Simulation summary

Q: What does vdW-DF2 give for WOCl4 adsorbed on bare Co(0001) (coverage 1.19 per nm², reacted: split into WOCl3 (on Co) and Cl (on Co), 1 W-Cl bond opened) (remark: the same calculation in r2SCAN+rVV10 missed its lab check; other products may be lower)?
A: The adsorption energy of the reacted state relative to the gas-phase molecule (negative if exothermic) is -2.17 eV.

Task: estimate the ωB97M-V//r2SCAN+rVV10 result for the reaction N-H* + PCl3 → N-PCl2* + HCl on amorphous Si2N2O surface terminated with 1.7 NH2, 3.4 OH and 3.4 NH groups per nm² (simulation cell cross-section 1.18 nm²) (remark: r2SCAN+rVV10 missed its lab check on barriers; its edge-sharing tetrahedra may be unusually reactive; one patch of a glass that a learned potential made; the saddle covers only part of the step; the slab has a lower form).
Answer: ΔE‡ (from the adsorbed state) 1.10 eV and ETS − E(separated reactants) 0.52 eV

Task: estimate the ωB97M-V/SMD//B3LYP-D4 result for Ga-O bond breaking by F⁻(aq) in Ga2O3 modeled as a Ga(OH)F(H2O)-OGa(OH)2(H2O) cluster (3 added explicit waters, c(etchant) = 1 mol/L, via initial addition of the new group to the metal) (remark: this method missed its lab check; includes the metal's uptake of water; the metal may hold too few waters; forms with a further bridge, which can be much lower, were left out).
Answer: free energy of the pre-reaction complex with respect to the isolated reactants at 25 °C -2.2 kJ/mol, Gibbs free energy difference ΔG at 25 °C of transition state 1 (Ga-F formation accompanied by H transfer) with respect to the sum of the isolated reactants 2.1 kJ/mol, G(intermediate) − G(separated reactants) at 25 °C (bond intact, new non-aqua ligand on the metal) -21.8 kJ/mol, Gibbs energy at 25 °C of the second transition state, where the gallium–oxygen bond breaks, referenced to infinitely separated reactants 5.3 kJ/mol and ΔGPC relative to isolated reactants (T = 25 °C) -8.3 kJ/mol

Task: estimate the ωB97M-V/C-PCM//B3LYP-D4 with no outer waters result for the aqueous equilibrium [Zr(H2O)8]⁴⁺ + Cl⁻ ⇌ [ZrCl(H2O)7]³⁺ + H2O (remark: the same calculation in ωB97M-V/SMD missed its lab check).
Answer: base-10 logarithm of the binding constant K at 25 °C 10.2

Q: What does r2SCAN+rVV10 give for an unsupported (112) nanosheet comprising 8 cationic layers of t-HfO2 (P42/nmc) (Miller indices referred to a 3.6 × 3.6 × 5.2 Å cell, NH substituted for O, 1 per 36 Å² surface cell on each side) (remark: not checked against measurements; it may have no barrier to the lower form; sensitive to the arrangement of H; only metastable; the k-mesh can miss a band edge)?
A: The ionisation potential averaged over the two faces is 5.75 eV, the EA (average of both surfaces) is 2.17 eV and the calculated electronic band gap (counting any surface states) is 3.6 eV.

Task: estimate the transition-state theory on HSE06-D3(BJ)//r2SCAN+rVV10 result for the reaction O-H* + Ru(cymene)(chd) → O-Ru(chd)(cymene·H)* (Ru(cymene)(chd) = (1,3-cyclohexadiene)(p-cymene)ruthenium) on amorphous WO3 with 4.1 OH per nm² (a model of tungsten's native oxide) (1.46 nm² cell, gas at 10 Pa) (remark: r2SCAN+rVV10 missed its lab check on sticking probabilities; a lower path may exist; its electronic state is in doubt; one patch of a glass that a learned potential made).
Answer: log10 of the back-reaction rate constant in s⁻¹ at 250 °C -4.4

Q: What does transition-state theory on optB88-vdW//r2SCAN+rVV10 give for the reaction [C4H9S]* + Ru(EtCp)2 → EtCp* + [C4H9S]Ru(EtCp) (Ru(EtCp)2 = bis(ethylcyclopentadienyl)ruthenium) at a full inhibitor layer of butanethiol (bound by BuSH + OH* → C4H9S* + H2O; 3.1 per nm²), less one molecule per cell, on OH-terminated amorphous Ta2O5 (4.7 OH nm⁻²) (surface cell area 1.27 nm², p = 10 Pa) (remark: not checked against measurements; from a constrained structure, not a true saddle; one patch of a glass that a learned potential made; the products lie above the transition state; the slab has a lower form; with estimated vibrations)?
A: The decadic logarithm of the rate coefficient in s⁻¹ for reaction out of the adsorbed state at 250 °C is -10.0.

Task: estimate the r2SCAN+rVV10//rev-vdW-DF2 result for SiF3N(CH3)2 adsorbed on Si-terminated Mo3Si(110) (remark: the same calculation in rev-vdW-DF2 missed its lab check).
Answer: chemisorption or physisorption energy (negative if bound) -0.69 eV and formation energy with gas-phase CH4, NH3, SiH4, HF and H2 molecules as reference -3.34 eV

Q: What does ωB97M-V//ωB97X-D3(BJ) give for the product adduct in the gas-phase ligand-exchange reaction of WO2Cl2 with AlH3 to give WH(O)2Cl and AlH2Cl (spin multiplicity 1) (remark: not checked against measurements)?
A: The enthalpy relative to the separated reactants at 298 K is -157.7 kJ/mol.

Q: What does r2SCAN+rVV10 give for the reaction [C3H8Si]H* + RuO4 → [C3H8Si]ORuO2(OH)* at a full inhibitor layer of (dimethylamino)trimethylsilane (bound by SiMe3(NMe2) + H* → SiC3H9* + C2H7N; 2.8 per nm²) on OH-terminated amorphous SiO2 (4.1 OH nm⁻²) (simulation cell cross-section 1.45 nm²) (remark: not checked against measurements; an unconfirmed saddle; one patch of a glass that a learned potential made; the slab has a lower form)?
A: The ETS − E(separated reactants) is 0.84 eV and the ΔE‡ (from the adsorbed state) is 1.29 eV.

Q: What does ωB97M-V//ωB97X-D3(BJ) give for the gas-phase dissociative electron attachment e⁻ + SiCpCl3 → SiCpCl2⁻ + Cl (remark: not checked against measurements)?
A: The 0 K thermochemical threshold energy is 2.10 eV.

Q: What does optB88-vdW//r2SCAN+rVV10 give for tetrakis(dimethylamido)hafnium adsorbed on a full inhibitor layer of N,N-dimethylaniline (bound by PhNMe2 → C8H10N* + ½ H2; 2.0 per nm²) on clean W(110) (simulation cell cross-section 1.48 nm²) (remark: not checked against measurements)?
A: The E_ads of the molecule (negative = bound) is -1.05 eV.

Q: What does HSE06 on r2SCAN geometries give for an O atom (bonded to 1 In and 3 Zn; 3.11 Å from the defect) at interstitial H (charge +1; as a hydroxyl; nearest metals Ga at 2.5 Å, Zn at 2.6 Å, In at 2.7 Å, Zn at 2.8 Å and In at 3.0 Å) in amorphous In-Ga-Zn oxide (In:Ga:Zn = 2:1:1) (remark: such values missed their lab check; a learned potential made the glass; includes a lasting rearrangement of the glass)?
A: The ¹⁷O QCC (C_Q) is -2.10 MHz.

Task: estimate the LDA result for La-doped wurtzite AlN with La on 16.7% of cation sites ((0001) film under +2% biaxial strain, one quasirandom Al40La8N48 supercell, lowest of the unconstrained polarization-reversal paths found, 48 f.u. reversed) (remark: not checked against measurements).
Answer: switching barrier Eb 36.4 meV per formula unit

Q: What does PBE0-D3(BJ)/SMD//B3LYP-D4 with 12 explicit outer waters give for the aqueous half-reaction [SnF4(OH)2]²⁻ + 2 H⁺ + 2 e⁻ ⇌ [SnF4]²⁻ + 2 H2O (remark: the method's mean absolute error on like measurements is 0.19 V)?
A: The standard reduction potential on the SHE scale is 0.13 V.

Task: estimate the r2SCAN+rVV10 result for an isolated slab with 8 metal-atom layers built from bulk ferroelectric Pca21 ZrO2 in the (101) orientation (P ∥ c, 3 NH3(ads) per face, 37 Å² cell) (remark: not checked against measurements; it may have no barrier to the lower form; only metastable).
Answer: average bond length in cation layer 1 from the positive polar surface 2.143 Å, average bond length in cation layer 2 from the positive polar surface 2.120 Å, average bond length in cation layer 3 from the positive polar surface 2.128 Å, average bond length in cation layer 4 from the positive polar surface 2.123 Å, average bond length in cation layer 5 from the positive polar surface 2.135 Å and average bond length in cation layer 6 from the positive polar surface 2.139 Å

Q: What does one-shot HSE06 on r2SCAN+rVV10 orbitals and geometries give for a free-standing (11-20) film of 10 cation layers cut from wurtzite (P63mc) ZnO (with 4 H2O taken up on each face per 29 Å² cell) (remark: this method missed its lab check; some molecules are loosely bound and turn easily; sensitive to the arrangement of H; the k-mesh can miss a band edge)?
A: The ionisation potential from the bulk valence band maximum averaged over the two faces is 7.45 eV.

Q: What does PBEsol (partly with r2SCAN force constants) + T-matrix and Boltzmann transport give for Zn on B's site in cubic BAs (F-43m) (charge -1, no free-carrier scattering, 1e20 defects/cm³) (remark: the same calculation in r2SCAN missed its lab check on dopants that give free carriers)?
A: The avg. phonon-defect scattering rate (ΔIFC only, f = 1.5 THz) is 0.17 ns⁻¹, the avg. phonon-defect scattering rate (ΔIFC only, f = 2 THz) is 0.61 ns⁻¹, the avg. phonon-defect scattering rate (ΔIFC only, f = 3 THz) is 5.4 ns⁻¹, the avg. phonon-defect scattering rate (ΔIFC only, f = 4 THz) is 82 ns⁻¹, the avg. phonon-defect scattering rate (ΔIFC only, f = 6 THz) is 45 ns⁻¹ and the avg. phonon-defect scattering rate (ΔIFC only, f = 8 THz) is 26 ns⁻¹.

Q: What does RPBE give for a hydrogen interstitial (H_i) in 2H-MoS2 (2H polytype, at the measured lattice, charge -1, Cs symmetry, local vibrational mode: the 3rd highest of 3, a bend or wag of H across its bond to S)?
A: The harmonic frequency ω is 622 cm-1.

Task: estimate the ωB97X-D3(BJ) result for gaseous CH2I⁺ (singlet, cation of: iodomethyl radical).
Answer: ZPVE 0.657 eV

Q: What does r2SCAN give for fcc Al symmetric tilt Σ5 (310)/[001] GB with Mg solute (areal solute density 1/1.01 nm⁻²) (remark: only its sign was checked against measurements)?
A: The Rice-Wang embrittlement energy per solute atom, signed negative for embrittlers and positive for cohesion enhancers, solute not redistributed after cleavage is 0.23 eV and the change in work of separation per unit area (solute left in its as-cleaved position) is 0.04 J m-2.

Task: estimate the HSE06 ΔSCF on r2SCAN geometries result for an O atom (neighbours Ga at 1.90 Å (which has 4 O), Ga at 1.93 Å (5 O), Zn at 2.05 Å (6 O), Zn at 2.12 Å (4 O)) in amorphous gallium-zinc oxide (2:1 Ga:Zn) (no defects, quench #1) (remark: not checked against measurements; a learned potential made the glass).
Answer: O 1s core-level binding energy shift relative to the O average in the defect-free film -0.26 eV

Q: What does r2SCAN+rVV10 give for an α-phase In2Se3 monolayer (at -4% biaxial strain, uniform polarization reversal at fixed lattice, starting with the fourfold metal below and sixfold above, s is the path length over all atoms) (remark: not checked against measurements)?
A: The height of the middle anion above the metals' mean at s = 0.39 Å is 0.37 Å, the height of the middle anion above the metals' mean at s = 0.9 Å is 0.32 Å, the height of the middle anion above the metals' mean at s = 1.31 Å is 0.25 Å, the height of the middle anion above the metals' mean at s = 1.72 Å is 0.16 Å, the height of the middle anion above the metals' mean at s = 2.18 Å is 0.05 Å and the height of the middle anion above the metals' mean at s = 2.59 Å is 0.00 Å.

Q: What does r2SCAN on r2SCAN+rVV10 geometries give for intact adsorbed acetone on clean Mo(110) (adsorption density 0.89 nm⁻²)?
A: The WF after adsorption is 4.08 eV.